DFT results

tetragonal MgLa₂SiO₆ (#87), +2.4% biaxial strain in the (001) plane
functional: DFT (r2SCAN)
lowest optical phonon frequency at Γ (imaginary shown as negative): -86.66 1/cm
orientationally averaged electronic relative permittivity ε_r,∞: 4.360
long-wavelength index of refraction (isotropic average): 2.088
birefringence Δn (n_e − n_o): 0.019

ZrTi2N (Cmmm)
functional: DFT (PBEsol)
lowest optical phonon frequency at Γ (imaginary shown as negative): 177.1 1/cm
dimensionless electron–phonon coupling λ_el-ph: 0.202
conduction-electron mean free path at 300 K: 11.26 nm

tetragonal Au₂AgZn (#123), at 9 GPa
functional: DFT (PBEsol)
lowest optical phonon frequency at Γ (imaginary shown as negative): 76.52 1/cm

monoclinic AgIn₂NiBiSb (#5), at 4 GPa
functional: MACE-MPA-0 (machine-learned potential)
lowest optical phonon frequency at Γ (imaginary shown as negative): 24.79 1/cm

ZnHg3Te4 (P-43m)
functional: DFT (PBEsol)
lowest optical phonon frequency at Γ (imaginary shown as negative): 19.24 1/cm
lattice thermal conductivity (κ_xx + κ_yy + κ_zz)/3 at 300 K: 1.647 W/(m K)
orientation-averaged phonon thermal conductivity at 300 K for isotopically pure material: 1.652 W/(m K)

tetragonal SrMgSF₂ (#99)
functional: DFT (r2SCAN)
lowest optical phonon frequency at Γ (imaginary shown as negative): 138.0 1/cm
lattice thermal conductivity (κ_xx + κ_yy + κ_zz)/3 at 300 K: 7.929 W/(m K)
lattice thermal conductivity κ_⊥ (normal to c) at 300 K: 8.538 W/(m K)
phonon thermal conductivity along the c-axis at 300 K: 6.711 W/(m K)
orientation-averaged phonon thermal conductivity at 300 K for isotopically pure material: 7.979 W/(m K)

L12 TiRh₃, +1.5% uniaxial strain along [111]
functional: DFT (r2SCAN)
lowest optical phonon frequency at Γ (imaginary shown as negative): 161.5 1/cm

tetragonal YMn₂Sn₂ (#139), on the lattice of YMn2Ge2
functional: DFT (r2SCAN)
lowest optical phonon frequency at Γ (imaginary shown as negative): 68.22 1/cm

Ba2Cu3S5 (Cmmm)
functional: MACE-MPA-0 (machine-learned potential)
lowest optical phonon frequency at Γ (imaginary shown as negative): 17.88 1/cm

trigonal Ti₃MoSi₂ (#164)
functional: PET-OMat-S (machine-learned potential)
lowest optical phonon frequency at Γ (imaginary shown as negative): 151.2 1/cm

hexagonal MgAgZn (#187)
functional: hybrid DFT (HSE06)
lowest optical phonon frequency at Γ (imaginary shown as negative): 42.79 1/cm

L12 zirconium trialuminide (#221), at 6 GPa
functional: SevenNet-0 (machine-learned potential)
lowest optical phonon frequency at Γ (imaginary shown as negative): 200.6 1/cm

cubic barium iron tantalate (#225)
functional: hybrid DFT (HSE06)
remark: not the ground state
lowest optical phonon frequency at Γ (imaginary shown as negative): 123.5 1/cm

tetragonal Zn₄SSe₂Te (#121)
functional: DFT (r2SCAN)
lowest optical phonon frequency at Γ (imaginary shown as negative): 70.56 1/cm
lattice thermal conductivity (κ_xx + κ_yy + κ_zz)/3 at 300 K: 12.31 W/(m K)
lattice thermal conductivity κ_⊥ (normal to c) at 300 K: 12.27 W/(m K)
phonon thermal conductivity along the c-axis at 300 K: 12.39 W/(m K)
orientation-averaged phonon thermal conductivity at 300 K for isotopically pure material: 12.88 W/(m K)

scheelite lanthanum orthoniobate, -1.5% uniaxial strain along [001]
functional: DFT (PBEsol)
lowest optical phonon frequency at Γ (imaginary shown as negative): 82.46 1/cm
orientationally averaged electronic relative permittivity ε_r,∞: 4.805
long-wavelength index of refraction (isotropic average): 2.192
birefringence Δn (n_e − n_o): -0.056
experimental value: unstrained LaNbO4 (fergusonite, C2/c): refractive index = 2.094 (single crystal, middle principal value)

tetragonal Li₂AgPS₄ (#121)
functional: DFT (PBEsol)
lowest optical phonon frequency at Γ (imaginary shown as negative): 50.02 1/cm
orientationally averaged electronic relative permittivity ε_r,∞: 5.619
long-wavelength index of refraction (isotropic average): 2.370
birefringence Δn (n_e − n_o): -0.231